At the CCSD(T) with measured sublimation enthalpies level, the reaction Mo(PhEt)2(g) + 11 CH3OH(g) → Mo(s) + 11 CO(g) + 16 CH4(g) (PhEt: ethylbenzene) shows a ΔH_rxn(298 K) of -4.31 eV.

At the ωB97M-V with measured sublimation enthalpies level, the reaction Ru(EtCp)(dmpd)(g) + 19 O2(g) → Ru(s) + 14 CO2(g) + 10 H2O(g) (dmpd: 2,4-dimethylpentadienyl) (remark: this method missed its lab check) shows a ΔH_rxn(298 K) of -81.91 eV.